First-principles data

Formula & Space group & Case & Theory & Remark & Result \\
\hline
monoclinic Cu$_{3}$Pd$_{5}$ & C2/m & - & rev-vdW-DF2 & doubtful: it includes the strain energy of another functional's geometry & E − E(P4/mmm) 83.00 meV/atom \\
rhombohedral PbTh & R$\bar{3}$m & - & DFT-r2SCAN & - & E − E(P4/mmm) 121.1 meV/atom \\
tetragonal Ba$_{2}$FeNbO$_{6}$ (barium iron niobate) & P4/mmm & relaxed from the Cm phase & MACE-MPA-0 (machine-learned potential) & - & E − E(P4/mmm) 0.00 meV/atom \\
cubic BiLi & Pm$\bar{3}$m & - & DFT-r2SCAN & doubtful & E − E(P4/mmm) 14.61 meV/atom \\
Ba2SnTiO6 & P4/mmm & started as Pmm2 & rigid-ion Morse (force field) & - & E − E(P4/mmm) 0.00 meV/atom \\
cubic Co$_{2}$ErZr & Fm$\bar{3}$m & - & DFT-PBEsol & - & E − E(P4/mmm) 54.31 meV/atom; ν$_{H}$ 0.325; speed of sound (longitudinal, polycrystalline) 4.370 km/s; v$_{t}$ (polycrystal) 2.225 km/s; Debye characteristic temperature from elastic data 293.4 K \\
hexagonal LaSb (lanthanum antimonide) & P6$_{3}$/mmc & - & DFT-HSE06 & doubtful: it includes the strain energy of another functional's geometry & E − E(P4/mmm) -179.6 meV/atom \\